Compound	System	Theory	Remark	Filled Kohn-Sham level of H relative to the conduction band minimum (charge -1) [eV]
H interstitial in amorphous In-Ga-Zn-O (In:Ga:Zn = 2:1:2)	mean over sites	hybrid DFT (HSE06)	a learned potential made the glass; probably too shallow; leaves out levels buried in the valence band, so may be too shallow	-1.81
interstitial H in amorphous InGaZnO4 (cooled at 270 K/ps)	mean over sites	HISS	a learned potential made the glass; leaves out levels buried in the valence band, so may be too shallow	-2.82
H interstitial in amorphous In-Zn-O (In:Zn = 1:1)	mean over 3 sites with 1 In around the site	hybrid DFT (HSE06)	a learned potential made the glass; probably too shallow; leaves out levels buried in the valence band; some of its traps are shallow in r2SCAN, and may ionise in a larger cell	-1.59
H interstitial in amorphous In-Ga-Zn-O (In:Ga:Zn = 3:1:1)	mean over sites	hybrid DFT (HSE06)	a learned potential made the glass; probably too shallow; leaves out levels buried in the valence band, so may be too shallow	-1.75
H interstitial in amorphous Ga-Zn-O (Ga:Zn = 1:2)	mean over sites	hybrid DFT (HSE06)	a learned potential made the glass; probably too shallow; leaves out levels buried in the valence band, so may be too shallow	-2.33
H interstitial in amorphous In-Ga-Zn-O (In:Ga:Zn = 10:1:1)	mean over sites	DFT (r2SCAN)	a learned potential made the glass; probably too shallow; leaves out levels buried in the valence band, so may be too shallow	-0.79
H interstitial in amorphous In-Zn-O (In:Zn = 1:3)	mean over 4 sites with 1 In + 2 Zn around the site	hybrid DFT (HSE06)	a learned potential made the glass; probably too shallow; leaves out levels buried in the valence band; some of its traps are shallow in r2SCAN, and may ionise in a larger cell	-1.59
H interstitial in amorphous In-Ga-Zn-O (In:Ga:Zn = 1:4:1)	mean over sites	hybrid DFT (HSE06)	a learned potential made the glass; probably too shallow; leaves out levels buried in the valence band, so may be too shallow	-2.45
H interstitial in amorphous In-Ga-O (In:Ga = 1:2)	mean over sites	HSE06 (relaxed in HSE06)	a learned potential made the glass; probably too shallow; leaves out levels buried in the valence band, so may be too shallow	-2.45
H interstitial in amorphous In-Zn-O (In:Zn = 2:1)	mean over sites	HSE06 (relaxed in HSE06)	a learned potential made the glass; probably too shallow; leaves out levels buried in the valence band, so may be too shallow; some of its traps are shallow in r2SCAN, and may ionise in a larger cell	-1.62
H interstitial in amorphous In-Ga-Zn-O (In:Ga:Zn = 2:3:1)	mean over 6 sites with 1 In + 1 Ga around the site	hybrid DFT (HSE06)	a learned potential made the glass; probably too shallow; leaves out levels buried in the valence band	-2.24
H interstitial in amorphous In-Ga-Zn-O (In:Ga:Zn = 4:1:1)	mean over 8 sites with 1 In + 1 Zn around the site	hybrid DFT (HSE06)	a learned potential made the glass; probably too shallow; leaves out levels buried in the valence band	-1.73
interstitial H in amorphous In-Ga-Zn oxide (In:Ga:Zn = 3:2:1)	mean over sites	HISS	a learned potential made the glass; leaves out levels buried in the valence band, so may be too shallow	-2.74
H interstitial in amorphous Ga-Zn-O (Ga:Zn = 2:1)	mean over sites	HISS	a learned potential made the glass; leaves out levels buried in the valence band, so may be too shallow	-3.55
H interstitial in amorphous In-Ga-O (In:Ga = 1:1)	mean over 6 sites with 2 In around the site	hybrid DFT (HSE06)	a learned potential made the glass; probably too shallow; leaves out levels buried in the valence band	-2.31
interstitial H in amorphous In-Zn oxide (In:Zn = 1:2)	mean over 5 sites with 1 In + 2 Zn around the site	hybrid DFT (HSE06)	a learned potential made the glass; probably too shallow; leaves out levels buried in the valence band; some of its traps are shallow in r2SCAN, and may ionise in a larger cell	-1.43